* hexagonal AgC₂InZr₄ [P6̄m2, hexagonal]: r2SCAN meta-GGA cell volume per atom 17.9 Å³/atom
* In5P4Sb [I-4]: PBEsol0 calculated minimum direct band gap 1.556 eV
* LiTaF6 [C2/m], on the lattice of LiVF6: HSE06 hybrid DFT calculated Eg 8.48 eV
* Ag2CdSiS3Te [Cm]: r2SCAN meta-GGA enthalpy of formation -0.47 eV per atom
* NbPt2 [Immm], +3% uniaxial strain along [010]: WC D(E) averaged from about 0.2 eV below to about 0.2 eV above EF 0.543 states/eV per atom, average Fermi velocity 6.274 10⁵ m/s
* hexagonal MoRh₆W [P6̄m2, hexagonal]: r2SCAN meta-GGA enthalpy of formation -0.27 eV per atom
* LaZnSi [P63/mmc]: HSE12s bulk modulus B 79 GPa
* tetragonal Al₂IrRu₃Ti₂ [P4/mmm, tetragonal]: HSE12s+SOC cell volume per atom 13.6 Å³/atom
* ZrNiAuAl [P-3m1]: BEEF-vdW D(E) averaged from about 0.2 eV below to about 0.2 eV above EF 0.545 states/eV per atom
* orthorhombic InNa₃P₂ [Ibam, orthorhombic], biaxially strained by -3% in the (001) plane: PET-OMat-S (machine-learned potential) E_strain 5.809 meV/atom, mean in-plane stress σ∥ (positive = tensile) -1.145 GPa
* tetragonal AgSn₂Y [P4/mmm, tetragonal]: r2SCAN meta-GGA mass per unit volume 7.676 g/cm^3, avg. NN distance rNN 3.185 Å, lattice constant a 4.638 Å, unit-cell edge length c 4.367 Å, average distance from the Ag site to its 12 nearest neighbors 3.217 Å
* monoclinic BiCdK₃MgO₆ [C2, monoclinic]: rev-vdW-DF2 (remark: doubtful: it includes the strain energy of another functional's geometry) enthalpy of formation -1.68 eV per atom
* tetragonal AgInO₄Sn [I4̄, tetragonal]: DD-RSH-CAM+SOC calculated minimum direct band gap 3.342 eV
* rhombohedral AsCa₂Rh₃ [R3̄m, rhombohedral], biaxially strained by +0.5% in the (0001) plane: PET-OMAD-S (machine-learned potential) E_strain 0.580 meV/atom, mean in-plane stress σ∥ (positive = tensile) 1.075 GPa
* rhombohedral AlAs₂B [R3m, rhombohedral], -3% [11̄00] uniaxial strain, lateral dimensions fixed: r2SCAN meta-GGA avg. NN distance rNN 2.160 Å, smallest first-neighbour distance of arsenic 2.069 Å, longest As–neighbour distance in the first coordination sphere 2.449 Å
* rhombohedral Al₃As₅BGa [R3m, rhombohedral], biaxially strained by -0.75% in the (0001) plane: r2SCAN+D3(BJ)-ATM E_strain 1.338 meV/atom, mean in-plane stress σ∥ (positive = tensile) -1.387 GPa
* orthorhombic GaGeZn₄ [Pmmm, orthorhombic]: DFT-LDA (remark: doubtful: it includes the strain energy of another functional's geometry) enthalpy of formation 0.12 eV per atom
* orthorhombic CdTe₂Zn [Pmm2, orthorhombic]: r2SCAN meta-GGA cell volume per atom 31.8 Å³/atom
* monoclinic Hf₃N₄ [C2/m, monoclinic]: r2SCAN meta-GGA lattice constant a 10.58 Å, b 3.201 Å, unit-cell edge length c 5.631 Å, mass per unit volume 10.69 g/cm^3, avg. NN distance rNN 2.148 Å, angle between the a and c axes of the conventional cell 105.5 °; vs measured: Hf3N4 (cubic (c-Hf3N4), I-43d): density = 13.06 g/cm³
* trigonal TaTi₂W₃ [P3m1, trigonal]: MACE-MPA-0 (machine-learned potential) bulk modulus B 217 GPa
* rhombohedral AgLuSSe [R3̄m, rhombohedral]: optB88-vdW enthalpy of formation -1.32 eV per atom
* tetragonal Br₅Cs₂MoO [I4mm, tetragonal], at the lattice parameters of Cs₂MoOCl₅: CHGNet 0.3.0 (machine-learned potential) (remark: without LO-TO splitting) maximum zone-center phonon frequency (no LO-TO splitting) 864 1/cm
* BaLi3 [Pmmm]: r2SCAN meta-GGA (remark: without LO-TO splitting) maximum zone-center phonon frequency (no LO-TO splitting) 294 1/cm
* hexagonal Sc₂TaZn₆ [P6/mmm, hexagonal]: rVV10 (remark: doubtful: it includes the strain energy of another functional's geometry) enthalpy of formation -0.21 eV per atom